| Crystal | System | Theory | Remark | Result |
|---|---|---|---|---|
| gaseous Nb(OH)3 | name: trihydroxoniobium | ωB97M-V without VV10//ωB97X-D3(BJ) | a ground state's spin is unsure | molecular dipole moment 0.03 D |
| an isolated pair of neutral F and Tl atoms | lowest electronic state found, positive if the Tl end is positive | scalar-relativistic r2SCAN | - | dipole moment function μ(R) at R = 0.25 Å -1.88 D; dipole moment function μ(R) at R = 0.3 Å -3.15 D; dipole moment function μ(R) at R = 0.35 Å -3.36 D; dipole moment function μ(R) at R = 0.4 Å 1.21 D; dipole moment function μ(R) at R = 0.45 Å 1.47 D; dipole moment function μ(R) at R = 0.5 Å 2.08 D |
| gaseous Ir(EtCp)(cod) | cod: 1,5-cyclooctadiene | PBE0-D3(BJ) | - | permanent dipole moment 1.25 D; highest occupied molecular orbital energy -5.56 eV; calculated HOMO-LUMO gap 5.35 eV; zero-point vibration energy 851.4 kJ/mol; S⦵ at 298 K 506 J/(mol K) |
| isolated Fe⁰–Ir⁰ atom pair | lowest electronic state found, positive if the Ir end is positive | scalar-relativistic r2SCAN | - | dipole moment function μ(R) at R = 1.3 Å 0.05 D; dipole moment function μ(R) at R = 1.4 Å 0.11 D; dipole moment function μ(R) at R = 1.5 Å 0.06 D; dipole moment function μ(R) at R = 1.6 Å -0.41 D; dipole moment function μ(R) at R = 1.8 Å -1.37 D; dipole moment function μ(R) at R = 2 Å -2.01 D |
| gaseous COF2 | name: carbonyl fluoride | ωB97M-V without VV10//ωB97X-D3(BJ) | - | molecular dipole moment 1.08 D |
| gaseous Pt(CH3)2(NH2)2 | - | ωB97X-D3(BJ) | - | molecular dipole moment 1.16 D |
| gaseous Al(NH2)2(NMe2) | - | PBE0-D3(BJ) | - | dipole moment μ 0.41 D; highest occupied molecular orbital (HOMO) energy -5.96 eV; calculated HOMO–LUMO gap 5.48 eV; zero point energy 349.5 kJ/mol; standard absolute molar entropy, 298 K 397 J/(mol K); calculated harmonic wavenumber of the strongest IR absorption band 317 cm-1 |
| gaseous Al2(C12H22N2Si2)(Me)4 (C12H22N2Si2 has SMILES C[Si](C)(C)[N-]c1ccccc1[N-][Si](C)(C)C) | from the crystal with space group P2/c, 2 formula units per primitive cell | rev-vdW-DF2 | - | molecular dipole moment 0.83 D; ⟨Al–C⟩ 1.971 Å; ⟨Al–N⟩ 2.019 Å |
| isolated B⁰–Kr⁰ atom pair | lowest electronic state found, positive if the Kr end is positive | scalar-relativistic r2SCAN | - | dipole moment function μ(R) at R = 1.5 Å 5.51 D; dipole moment function μ(R) at R = 1.6 Å 5.28 D; dipole moment function μ(R) at R = 1.8 Å 4.53 D; dipole moment function μ(R) at R = 2 Å 3.61 D; dipole moment function μ(R) at R = 2.2 Å 2.75 D; dipole moment function μ(R) at R = 2.4 Å 2.02 D |
| gaseous In(C9H15N2)(Me)2 (C9H15N2 has SMILES CC(C)(C)NCc1ccc[n-]1) | from the crystal with space group P21/c, 4 formula units per primitive cell, hypothetical packing copied from the Al analogue | rev-vdW-DF2 | - | molecular dipole moment 5.42 D; ⟨In–N⟩ 2.285 Å; ⟨In–C⟩ 2.171 Å |
| gaseous SnI2 | - | PBE0-D3(BJ) | - | dipole moment μ 2.48 D; highest occupied molecular orbital (HOMO) energy -7.24 eV; calculated HOMO–LUMO gap 3.93 eV; zero point energy 2.7 kJ/mol; standard absolute molar entropy, 298 K 341 J/(mol K); calculated harmonic wavenumber of the strongest IR absorption band 192 cm-1 |
| gaseous Zn(C2H5)(CH3) | - | ωB97X-D3(BJ) | - | molecular dipole moment 0.09 D |
| gaseous [AlCl2(OEt)]2 | - | PBE0-D3(BJ) | - | dipole moment μ 0.02 D; highest occupied molecular orbital (HOMO) energy -8.90 eV; calculated HOMO–LUMO gap 8.34 eV; zero point energy 397.5 kJ/mol; standard absolute molar entropy, 298 K 561 J/(mol K); calculated harmonic wavenumber of the strongest IR absorption band 1087 cm-1 |
| gaseous SiH(N(CH3)2)3 | - | ωB97X-D3(BJ) | - | molecular dipole moment 1.03 D |
| isolated B⁰–Ba⁰ atom pair | lowest electronic state found, positive if the Ba end is positive | scalar-relativistic r2SCAN | - | dipole moment function μ(R) at R = 1 Å 1.46 D; dipole moment function μ(R) at R = 1.1 Å 2.26 D; dipole moment function μ(R) at R = 1.2 Å 3.12 D; dipole moment function μ(R) at R = 1.3 Å 3.90 D; dipole moment function μ(R) at R = 1.4 Å 6.93 D; dipole moment function μ(R) at R = 1.5 Å 6.91 D |
| gaseous Ga2(C4H10N2O2)(Me)4 (C4H10N2O2 has SMILES CN([O-])CCN(C)[O-]) | from the crystal with space group Pbcn, 4 formula units per primitive cell | rev-vdW-DF2 | - | molecular dipole moment 3.91 D; ⟨Ga–O⟩ 1.932 Å; ⟨Ga–C⟩ 1.973 Å; ⟨Ga–N⟩ 2.103 Å |